Simulation summary

Task: estimate the DD-RSH-CAM result for Sb on Ta's site in ferroelectric LiTaO3 [R3c] (remark: the carriers may be the host's own; a charge may not be stable).
Answer: double donor level (2+/+) above Ev 1.24 eV and double donor level (2+/+) below Ec 5.39 eV

Task: estimate the LAK + defect scattering theory result for Si replacing Al (Si_Al) in titanium trialuminide [I4/mmm] (Al on 2b sites, Al3Ti prototype (D0_22)) (remark: not checked against measurements).
Answer: orientationally averaged specific residual resistivity (dilute limit) 1.99 μΩ cm per at.%